According to PBEsol, Rb4SSe in P4/mmm, no. 123 has a volume of 39.7 Å3/atom.
At the r2SCAN level, Pb2HgSnTe3Se in Pm, no. 6 shows a volume of 33.0 Å3/atom.
According to PBEsol, Ca2ScSbO6 in P21/c, no. 14 has a volume of 12.1 Å3/atom.
According to MS1, PbSnS2 in P4/mmm, no. 123 has a volume of 25.8 Å3/atom.